When trigonal Ni<sub>3</sub>Co<sub>8</sub>Fe [P-31m] is calculated with r2SCAN, the formation energy from the elements is 0.0 eV atom⁻¹.
When monoclinic Sn<sub>3</sub>Pb<sub>2</sub>MgTe<sub>6</sub> [C2/m] is calculated with PET-MAD-S 1.6 (machine-learned potential), the formation energy from the elements is -0.5 eV atom⁻¹.